Calculated properties

We ran PBE0-D3(BJ)//ωB97X-D3(BJ) on dissociative electron ionisation of an isolated BeO molecule (products: Be, O⁺, 2 e⁻) (remark: not checked against measurements) and found that its 0 K thermochemical threshold energy is 18.23 eV. When Si2H6 adsorbed on methylated a-SiO₂ (SiOCH model) with 2.8 Si-CH₃ and 1.4 OH per nm² (lateral cell area: 1.45 nm²) is calculated with transition-state theory on r²SCAN+rVV10 (remark: not checked against measurements; one patch of a glass that a learned potential made; the slab may have a lower form), the Arrhenius parameter E_a of molecular desorption at 250 °C is 0.29 eV, the log10 of the frequency factor for molecular desorption in s⁻¹ at 250 °C is 15.2, the lg(k_des/s⁻¹), molecular desorption, T = 150 °C is 11.7, the lg(k_des/s⁻¹), molecular desorption, T = 250 °C is 12.4, the lg(k_des/s⁻¹), molecular desorption, T = 350 °C is 12.8 and the lg(k_des/s⁻¹), molecular desorption, T = 450 °C is 13.1.